r2SCAN meta-GGA gives Ir at an interstitial site in monoclinic hafnium dioxide in P2<sub>1</sub>/c, monoclinic (net magnetization 1 μB (q = +2), 0 μB (q = +1)) a ΔQ (+2/+1) of 2.53 amu^½ Å and a ΔR<sub>max</sub> between charge states +2 and +1 of 0.16 Å.

r2SCAN meta-GGA predicts that Co on Si's site in diamond cubic Si in Fd-3m (net spin 1 μB at charge 0 and 2 μB at charge -1) (remark: may be a broken-symmetry spin state) has a ΔQ (0/-1) of 1.48 amu^½ Å and a ΔR<sub>max</sub> between charge states 0 and -1 of 0.09 Å.

HISS gives a Ge-for-N substitution in beta-trisilicon tetranitride (3-coordinate N site, mean N–Si bond length 1.73 Å, spin-only moments 0 μB (charge +3) and 1 μB (charge +2), charge +3 in a higher-lying local minimum) (remark: one charge is never the lowest (negative U)) a ΔQ (+3/+2) of 4.75 amu^½ Å and a ΔR<sub>max</sub> between charge states +3 and +2 of 0.64 Å.

HSE06 hybrid DFT gives F at an interstitial site in GaN (gallium mononitride) (net magnetization 1 μB (q = 0), 0 μB (q = -1)) (remark: one charge is never the lowest (negative U)) a ΔQ (0/-1) of 5.77 amu^½ Å and a ΔR<sub>max</sub> between charge states 0 and -1 of 0.56 Å.

DD-r²SCAN gives Cr on Si's site in alpha-quartz SiO2 in P3221 (net spin 2 μB at charge 0 and 3 μB at charge -1) a ΔQ (0/-1) of 4.11 amu^½ Å and a ΔR<sub>max</sub> between charge states 0 and -1 of 0.35 Å.

HSE06 hybrid DFT predicts that the Si self-interstitial in 4H-carborundum in P6<sub>3</sub>mc, hexagonal (net magnetization 1 μB (q = +1), 0 μB (q = 0)) (remark: a lower state was found; one charge is never the lowest (negative U)) has a ΔQ (+1/0) of 0.89 amu^½ Å and a ΔR<sub>max</sub> between charge states +1 and 0 of 0.07 Å.